Task: estimate the RPBE ΔSCF on r²SCAN+rVV10 geometries result for a surface Si atom (bonded to 4 Ni and Si, and to C of the adsorbate; 0.2 Å above the adsorbate-free surface's top heavy atom) beside reacted CH2F2 (split into CH2F (on Si) and F (on Si)) on bare NiSi (010) substrate (Pnma axes, b < a, c) (adsorbed at an areal density of 0.89/nm²) (remark: its lab check passed, but had no case like this; the thin slab distorts; the surface is metastable, as it has a lower form; other products may be lower).
Answer: E$_{B}$(Si 2p3/2) (E$_{F}$ = 0, calibrated to one experimental line) 99.26 eV and ΔBE(Si 2p3/2) vs. the substrate peak -0.42 eV

Q: What does r2SCAN give for a single Ga interstitial in bond-switching amorphous SiO$_{2}$ of ordinary density (total cell charge +3, mean over cells of the lowest-energy site) (remark: the glass is a bond-switching model)?
A: The atoms-in-molecules (AIM) charge on Ga is 2.04 e and the net magnetic moment (spin) is 0 Bohr magnetons.

Q: What does ωB97M-V/SMD//B3LYP-D4 give for the third transition state in the aqueous oxidation of the Si-Si bond of SiH2(OH)-Si(SiH3)3 (a cluster model of silicon) by H2O2 (3 further explicit waters, etchant at 1 mol/L, multistep oxidation; at this point: Si-O forms, Si-Si breaks, O-O breaks and H transfer)?
A: The Wiberg bond index of the Si–Si bond to the leaving group is 0.65, the IAO partial charge of the central Si is 1.04 e and the leaving-silicon IAO charge is -0.19 e.

Q: What does r²SCAN-D4//ωB97X-D3(BJ) give for gaseous RuClBr3 (name: tribromochlororuthenium) (remark: not checked against measurements)?
A: The vertical ionization energy is 8.71 eV, the adiabatic IE is 8.75 eV and the vertical electron affinity EA_v is 2.75 eV.

Q: What does LAK on r²SCAN geometries give for an O atom (bonded to 3 In and 1 Zn at 1.95 to 2.25 Å) in a-In–Ga–Zn–O with cation ratio In:Ga:Zn = 3:1:2 (no defects, quench #2) (remark: such values missed their lab check; a learned potential made the glass)?
A: The oxygen-17 quadrupolar coupling C_Q is -1.84 MHz.

Q: What does binary-encounter-Bethe (BEB) theory on Hartree-Fock orbitals with an ωB97M-V threshold give for gaseous CHClBr2 (name: dibromochloromethane) (remark: not checked against measurements)?
A: The total ionization cross section at an incident electron energy of 100 eV is 12.1 Å², the total ionization cross section at an incident electron energy of 200 eV is 9.25 Å², the total ionization cross section at an incident electron energy of 500 eV is 5.26 Å² and the total ionization cross section at an incident electron energy of 1000 eV is 3.14 Å².

Task: estimate the PBEsol (partly with r²SCAN force constants) + T-matrix and Boltzmann transport result for substitutional W on the Ga site (WGa) in GaP (1 × 10^20 defects per cm^3, each with charge +1 and 2 unpaired electrons, no phonon scattering by free carriers) (remark: the same calculation in r2SCAN missed its lab check on dopants that give free carriers; the defect's scattering is probably a little low; leaves out scattering by the defect's spin or reorientation; from a small supercell, whose images affect the defect strongly).
Answer: mean phonon-defect scattering rate at 0.5 THz (force-constant perturbation only) 0.0074 ns⁻¹, mean phonon-defect scattering rate at 1 THz (force-constant perturbation only) 0.15 ns⁻¹, mean phonon-defect scattering rate at 1.5 THz (force-constant perturbation only) 1.2 ns⁻¹, mean phonon-defect scattering rate at 2 THz (force-constant perturbation only) 7.3 ns⁻¹ and mean phonon-defect scattering rate at 3 THz (force-constant perturbation only) 37 ns⁻¹

Q: What does HISS give for substitutional P on the Al site (PAl) in sapphire (Al$_{2}$O$_{3}$) (spin state with total moment 1 μB for defect charge -3 and 0 μB for defect charge -4) (remark: one charge is never the lowest (negative U); an unsure charge correction; such barriers missed their lab check, and real ones can be far lower)?
A: The classical electron trapping barrier from configuration-coordinate potential energy curves, defect charge -3 before capture is 0.03 eV and the Marcus activation energy for electron capture by the defect in charge state -3 is 0.01 eV.

Task: estimate the transition-state theory on CCSD(T)//PBE0-D3(BJ) result for the gas-phase reaction PH2(NEt2) → PH3 + EtN=CHMe (remark: not checked against measurements).
Answer: common logarithm of the unimolecular rate coefficient in the high-pressure limit (s⁻¹), 200 °C -22.2, common logarithm of the unimolecular rate coefficient in the high-pressure limit (s⁻¹), 300 °C -16.0 and common logarithm of the unimolecular rate coefficient in the high-pressure limit (s⁻¹), 400 °C -11.6

Task: estimate the r²SCAN+rVV10 result for HBr/anatase-TiO$_{2}$(101) (coverage 2.6 nm⁻², clean starting surface) (simulation cell with a 1.16 nm² cross-section parallel to the surface).
Answer: vacuum potential energy step change from the unmodified surface, relative to the deep-slab potential 0.65 eV

Task: estimate the PBEsol ΔSCF on r²SCAN+rVV10 geometries result for a surface N atom (bonded to 2 H, and to O of the adsorbate; 1.1 Å above the adsorbate-free surface's top heavy atom) beside reacted O3 (split into O2 (on Si) and H2NO (with NH2 from the slab, with no bond to the surface)) on β-Si3N4(0001) with 6.0 NH2 and 6.0 NH per nm² (coverage 0.67 per nm²) (remark: its lab check passed, but had no case like this; other products may be lower; less sure, as electrons probably drifted into a level that the hole pulls down).
Answer: E$_{B}$(N 1s) (adsorbate-free surface E$_{vac}$ = 0, calibrated to one experimental line) 405.09 eV and ΔBE(N 1s) vs. the substrate peak 4.54 eV

Task: estimate the harmonic transition-state theory on rev-vdW-DF2 result for dissociation of adsorbed CH$_{3}$C(CH$_{2}$)NH$_{2}$ into CH$_{2}$C(CH$_{2}$)NH$_{2}$* and H* on Si-terminated NiSi$_{2}$(111) (remark: this method missed its lab check on barriers).
Answer: log10 of the rate constant of the forward reaction in s⁻¹ at 200 °C 7.5, log10 of the rate constant of the forward reaction in s⁻¹ at 300 °C 8.3, log10 of the rate constant of the forward reaction in s⁻¹ at 400 °C 8.9, log10 of the backward rate constant in site⁻¹ s⁻¹ at 300 °C and unit coverages 6.6 and log10 of the reactive sticking probability at 300 °C -0.1

Q: What does r²SCAN+rVV10 give for a threefold-coordinated Ge atom with one dangling bond and three Ge neighbours, near the interface between GeO$_{2}$ and Ge(001) (1.5 Å into the Ge from interface 2, total charge 0, reaction: Ge• + H2O → Ge-OH + H) (remark: one path at one site in one model; the released atom ends up bonded, not free; an end point may not be fully relaxed; the path dips below its end; not checked against measurements)?
A: The total-energy change from initial to final state is 1.02 eV.

Q: What does r²SCAN+rVV10//rev-vdW-DF2 give for the reaction Ru(EtCp)(dmpd)* → Ru(CH3C(CH)CHC(CH2)CH3)(EtCp)* + H* on Ru(0001) precovered with 0.6 (EtCp) per nm² (1.59 nm² cell, dmpd: 2,4-dimethylpentadienyl) (remark: the same calculation in rev-vdW-DF2 missed its lab check on clean surfaces' barriers)?
A: The activation energy from the adsorbed reactant is 0.29 eV and the change in transition-state energy from the clean surface, with both energies relative to the gas is 0.30 eV.

Task: estimate the DD-PBE0 on HSE06 geometries result for the N–N complex (N$_{i}$–N$_{i}$) in baddeleyite-type HfO$_{2}$ (charge -1, spin 1/2, about Ci symmetry, nucleus: Hf with 7 O at 2.04 to 2.28 Å and 1 N at 2.43 Å, 2.43 Å from the atom with the most spin, mean of 2 alike) (remark: hardly checked against measurements for such a metal; the orbital term is left out, and may be large; the isotropic part lacks core polarization).
Answer: isotropic component of the ¹⁷⁷Hf hyperfine tensor 23.4 MHz and ¹⁷⁷Hf anisotropic hyperfine parameter b (A∥ = a + 2b) 2.86 MHz

Task: estimate the r²SCAN with semicore states result for an O atom (bonded to 2 In, 1 Ga and 1 Zn at 2.00 to 2.35 Å) in a-In–Ga–Zn–O with cation ratio In:Ga:Zn = 3:2:1 (no defects, quench #2) (remark: such values missed their lab check; a learned potential made the glass).
Answer: oxygen-17 quadrupolar coupling C_Q 3.99 MHz

Q: What does HSE06 on r²SCAN geometries give for a Zn atom (bonded to 4 O; 3.47 Å from the defect) at an O vacancy (charge +2; the missing O was bonded to 2 In and 2 Zn; nearest metals In at 1.6 Å, Zn at 2.8 Å, In at 2.8 Å, Zn at 3.2 Å and Zn at 3.2 Å) in amorphous In-Zn oxide (In:Zn = 1:3) (remark: such values missed their lab check; a learned potential made the glass; includes a lasting rearrangement of the glass)?
A: The ⁶⁷Zn quadrupole coupling constant (C_Q) is 9.2 MHz.

Q: What does r2SCAN give for vacancy-assisted Ta migration in AlNi in Pm$\bar{3}$m, no. 221 (substitutional on the Al site, paired with an Al vacancy, chemical potentials limited by the elemental phases or spontaneous vacancy formation, competing compounds neglected) (remark: this method missed its lab check; an upper bound; diffusion in real samples may be far faster)?
A: The E$_{a}$ for diffusion, equilibrium c$_{v}$, Ni-rich is 2.77 eV and the E$_{a}$ for diffusion, equilibrium c$_{v}$, Al-rich is 3.82 eV.

Q: What does r2SCAN give for an interstitial B atom (B$_{i}$) in CTa in Fm$\bar{3}$m, no. 225 (B at its preferred site, with 3 C and 1 Ta in its coordination shell)?
A: The minimum B-C distance is 1.66 Å, the minimum B-Ta distance is 2.08 Å and the distance from B to the nearest ideal Ta lattice site is 1.62 Å.

Q: What does rev-vdW-DF2 give for CH on Si-terminated tetragonal MoSi$_{2}$(112) at an initial Si adatom coverage of 16.9 × 10¹⁴ cm⁻² (1.24 nm² of surface per periodic cell) (remark: the surface itself rearranges; the layer rearranges into a lower form than its reference; the layer has a lower arrangement that the search missed)?
A: The net Bader charge of the adsorbate is -1.89 e, the adsorption-induced work function change is -0.04 eV and the ω$_{max}$ of the adsorbate (harmonic) is 2980 cm-1.

Q: What does ωB97X-D3(BJ) give for gaseous Ge(NH2)4⁺ (doublet, cation of: tetraaminogermane)?
A: The shortest centre–ligand Ge–N bond distance is 1.772 Å, the longest center-to-ligand Ge–N distance is 1.865 Å, the minimum N-Ge-N angle is 85 degrees and the largest ∠N–Ge–N is 123 degrees.

Task: estimate the PBEsol (partly with r²SCAN force constants) + T-matrix and Boltzmann transport result for Na on C's site in 4H-SiC in P63mc (4H polytype, hexagonal (h) C site, charge +3, Na relaxed off the site, like an interstitial beside a vacancy, no free-carrier scattering, 1e20 defects/cm³, averaged over directions) (remark: the same calculation in r2SCAN missed its lab check on dopants that give free carriers; the defect's scattering is probably a little low; from a small supercell, whose images affect the defect strongly; rough, as a distortion around the defect is nearly unstable).
Answer: lattice thermal conductivity (T = 300 K, boundary mean free path Λ$_{b}$ = 20 nm) 22.1 W/mK, lattice thermal conductivity (T = 300 K, boundary mean free path Λ$_{b}$ = 100 nm) 42.9 W/mK and lattice thermal conductivity (T = 300 K, boundary mean free path Λ$_{b}$ = 1000 nm) 67.0 W/mK

Task: estimate the a collision-limit estimate on CCSD(T)//PBE0-D3(BJ) result for the gas-phase reaction SbH2(OSiMe3) → SbH2 + OSiMe3 (remark: not checked against measurements).
Answer: upper-bound log10 k(p→∞) at 200 °C, with k in s⁻¹ -19.1, upper-bound log10 k(p→∞) at 300 °C, with k in s⁻¹ -12.5 and upper-bound log10 k(p→∞) at 400 °C, with k in s⁻¹ -7.9

Task: estimate the non-spin-polarized r²SCAN+rVV10//rev-vdW-DF2 result for the carbon-depositing step CNH* → NH* + C* on the (111) face of rhodium (remark: the same calculation in rev-vdW-DF2 missed its lab check; these minima needn't be the lowest).
Answer: ΔE‡_fwd relative to the local minimum adjoining the TS on the reactant side 1.366 eV and reverse activation barrier from the local minimum immediately after the transition state 0.318 eV